{"compound": "amorphous Ge34Sb20Se46", "method": "r²SCAN with HSE06's shift", "remark": "a learned potential made the glass; this method failed a lab check: Tauc gap, between like materials", "calculated Tauc gap [eV]": 0.776}
{"compound": "amorphous Hf₀.₅₄Al₀.₂₁Nb₀.₁₆Si₀.₀₉O₁.₉₇₅", "method": "r²SCAN with HSE06's shift", "remark": "a learned potential made the glass", "calculated Tauc gap [eV]": 4.47, "refractive index at 633 nm": 1.994}
{"compound": "amorphous Al38Hf36La26 oxynitride with 50% N", "method": "r²SCAN with HSE06's shift", "remark": "a learned potential made the glass", "calculated Tauc gap [eV]": 3.60, "refractive index at 633 nm": 2.247}
{"compound": "amorphous Si50Ge25Zn25 oxide", "method": "r²SCAN with HSE06's shift", "remark": "a learned potential made the glass", "calculated Tauc gap [eV]": 4.57, "refractive index at 633 nm": 1.608}
{"compound": "amorphous silicon hafnium zirconium oxynitride (Hf/(Si+Hf+Zr) = 0.4, Zr/(Si+Hf+Zr) = 0.19, N/(N+O) = 0.46)", "method": "r²SCAN with HSE06's shift", "remark": "a learned potential made the glass", "calculated Tauc gap [eV]": 3.42, "refractive index at 633 nm": 2.224}
{"compound": "amorphous Ge₀.₄As₀.₀₆Se₀.₅₄", "method": "r²SCAN with HSE06's shift", "remark": "a learned potential made the glass; this method failed a lab check: Tauc gap, between like materials", "calculated Tauc gap [eV]": 1.13}
{"compound": "amorphous Sn53Ga36In11 oxide", "method": "r²SCAN with HSE06's shift", "remark": "a learned potential made the glass", "calculated Tauc gap [eV]": 2.42, "refractive index at 633 nm": 2.022}
{"compound": "amorphous hafnium yttrium silicon zirconium oxynitride (Y/(Hf+Y+Si+Zr) = 0.25, Si/(Hf+Y+Si+Zr) = 0.24, Zr/(Hf+Y+Si+Zr) = 0.18, N/(N+O) = 0.49)", "method": "r²SCAN with HSE06's shift", "remark": "a learned potential made the glass", "calculated Tauc gap [eV]": 3.55, "refractive index at 633 nm": 2.285}
{"compound": "amorphous Hf₀.₃₉Ti₀.₃₈Al₀.₂₃O₁.₈₈₅", "method": "r²SCAN with HSE06's shift", "remark": "a learned potential made the glass", "calculated Tauc gap [eV]": 4.19, "refractive index at 633 nm": 2.128}
{"compound": "amorphous silicon aluminum strontium oxynitride (Al/(Si+Al+Sr) = 0.33, Sr/(Si+Al+Sr) = 0.09, N/(N+O) = 0.5)", "method": "r²SCAN with HSE06's shift", "remark": "a learned potential made the glass", "calculated Tauc gap [eV]": 5.08, "refractive index at 633 nm": 1.820}
{"compound": "amorphous Zr₀.₅₈La₀.₄₂O₁.₇₉", "method": "r²SCAN with HSE06's shift", "remark": "a learned potential made the glass", "calculated Tauc gap [eV]": 5.19, "refractive index at 633 nm": 2.120}
{"compound": "amorphous P15Te85", "method": "r²SCAN with HSE06's shift", "remark": "a learned potential made the glass; this method failed a lab check: Tauc gap, between like materials", "calculated Tauc gap [eV]": 0.505}